Calculated properties

Task: estimate the r2SCAN result for ErAuPb (space group F-43m).
Answer: mean phonon frequency 95 cm-1, Debye temperature of the mean phonon frequency 183 K, widest phonon gap 0 cm-1, zero point energy 17.7 meV/atom and isochoric specific heat at 298 K 0.128 J/(g K)

Task: estimate the r2SCAN+rVV10 result for telluronevskite (Bi3TeSe2).
Answer: mean phonon frequency 90 cm-1, Debye temperature of the mean phonon frequency 173 K, widest phonon gap 0 cm-1, zero point energy 16.7 meV/atom and isochoric specific heat at 298 K 0.161 J/(g K)

Q: What does r2SCAN+rVV10 give for NbS2F2 (space group P-1)?
A: The mean phonon frequency (Nb) is 256 cm-1, the mean phonon frequency (S) is 292 cm-1 and the mean phonon frequency (F) is 322 cm-1.

Q: What does r2SCAN give for K3(CO3)F (space group R-3c)?
A: The mean phonon frequency (K) is 135 cm-1, the mean phonon frequency (C) is 976 cm-1, the mean phonon frequency (O) is 448 cm-1 and the mean phonon frequency (F) is 225 cm-1.

Task: estimate the r2SCAN result for γ′-Fe4N.
Answer: mean phonon frequency (Fe) 198 cm-1 and mean phonon frequency (N) 613 cm-1

Q: What does r2SCAN give for Hf2FeNiBi2 (space group I-42d)?
A: The mean phonon frequency (Hf) is 121 cm-1, the mean phonon frequency (Fe) is 232 cm-1, the mean phonon frequency (Ni) is 196 cm-1 and the mean phonon frequency (Bi) is 115 cm-1.

Task: estimate the r2SCAN result for NaTbP2S6 (space group P-1).
Answer: mean phonon frequency (Na) 112 cm-1, mean phonon frequency (Tb) 99 cm-1, mean phonon frequency (P) 418 cm-1 and mean phonon frequency (S) 243 cm-1

Task: estimate the r2SCAN+U result for NiSnF4 (space group P-1).
Answer: mean phonon frequency (Ni) 230 cm-1, mean phonon frequency (Sn) 110 cm-1 and mean phonon frequency (F) 273 cm-1

Q: What does r2SCAN+U+rVV10 give for Mn(AsF6)2 (space group P-1)?
A: The mean phonon frequency (Mn) is 191 cm-1, the mean phonon frequency (As) is 346 cm-1 and the mean phonon frequency (F) is 354 cm-1.

Q: What does r2SCAN give for Ca3C3Se (space group P1)?
A: The mean phonon frequency (Ca) is 185 cm-1, the mean phonon frequency (C) is 612 cm-1 and the mean phonon frequency (Se) is 133 cm-1.

Task: estimate the r2SCAN result for Ca3TeO6 (space group R-3).
Answer: mean phonon frequency (Ca) 220 cm-1, mean phonon frequency (Te) 263 cm-1 and mean phonon frequency (O) 424 cm-1

Q: What does r2SCAN give for Ag2InGaO4 (space group P-3m1)?
A: The mean phonon frequency (Ag) is 113 cm-1, the mean phonon frequency (In) is 189 cm-1, the mean phonon frequency (Ga) is 204 cm-1 and the mean phonon frequency (O) is 445 cm-1.

Task: estimate the r2SCAN result for La5Sn3 (space group P63/mcm).
Answer: mean phonon frequency (La) 79 cm-1 and mean phonon frequency (Sn) 95 cm-1

Q: What does r2SCAN give for Li2SnTeO6 (space group Pnn2)?
A: The mean phonon frequency (Li) is 332 cm-1, the mean phonon frequency (Sn) is 210 cm-1, the mean phonon frequency (Te) is 260 cm-1 and the mean phonon frequency (O) is 467 cm-1.

Task: estimate the r2SCAN+rVV10 result for InAsS4 (space group I-4).
Answer: mean phonon frequency (In) 120 cm-1, mean phonon frequency (As) 224 cm-1 and mean phonon frequency (S) 237 cm-1

Q: What does r2SCAN give for U2RhC2 (space group I4/mmm)?
A: The mean phonon frequency (U) is 115 cm-1, the mean phonon frequency (Rh) is 121 cm-1 and the mean phonon frequency (C) is 425 cm-1.

Task: estimate the r2SCAN+U result for CaMg30VO32 (space group P4/mmm).
Answer: mean phonon frequency (Ca) 321 cm-1, mean phonon frequency (Mg) 345 cm-1, mean phonon frequency (V) 292 cm-1 and mean phonon frequency (O) 443 cm-1

Q: What does r2SCAN give for SrGa2S4 (space group Cccm)?
A: The mean phonon frequency (Sr) is 100 cm-1, the mean phonon frequency (Ga) is 184 cm-1 and the mean phonon frequency (S) is 248 cm-1.

Task: estimate the r2SCAN result for Cd2SiO4 (space group Fddd).
Answer: mean phonon frequency (Cd) 127 cm-1, mean phonon frequency (Si) 570 cm-1 and mean phonon frequency (O) 460 cm-1

Q: What does r2SCAN+rVV10 give for Ca4SbNTe (space group Cmcm)?
A: The mean phonon frequency (Ca) is 180 cm-1, the mean phonon frequency (Sb) is 100 cm-1, the mean phonon frequency (N) is 386 cm-1 and the mean phonon frequency (Te) is 91 cm-1.

Task: estimate the r2SCAN result for CaNb3O8 (space group Cm).
Answer: mean phonon frequency 349 cm-1, Debye temperature of the mean phonon frequency 669 K, widest phonon gap 70 cm-1, zero point energy 64.9 meV/atom and isochoric specific heat at 298 K 0.520 J/(g K)

Q: What does r2SCAN+rVV10 give for Al3AsSe3 (space group Cm)?
A: The mean phonon frequency (Al) is 309 cm-1, the mean phonon frequency (As) is 180 cm-1 and the mean phonon frequency (Se) is 144 cm-1.

Task: estimate the r2SCAN+rVV10 result for BaSr2S3 (space group P-3m1).
Answer: mean phonon frequency (Ba) 94 cm-1, mean phonon frequency (Sr) 119 cm-1 and mean phonon frequency (S) 194 cm-1

Q: What does r2SCAN+U give for ZnNiO2 (space group R-3m)?
A: The mean phonon frequency (Zn) is 179 cm-1, the mean phonon frequency (Ni) is 226 cm-1 and the mean phonon frequency (O) is 389 cm-1.